DFT results

| Compound | Symmetry | System | Method | Remark | Energy of formation [eV/atom] |
|---|---|---|---|---|---|
| Sr4Mg5La | P4/mmm | - | PET-MAD-S 1.6 (machine-learned potential) | - | -0.07 |
| W5S7Se3 | No. 8 | nanosheet, 1-layer-thick film | rVV10 | - | -0.68 |
| CsHg2GaSe4 | No. 23 | - | MS0 | doubtful: it includes the strain energy of another functional's geometry | -0.66 |
| Ba3Cu4Sb4 | No. 12 | - | PET-MAD-S 1.6 (machine-learned potential) | - | -0.69 |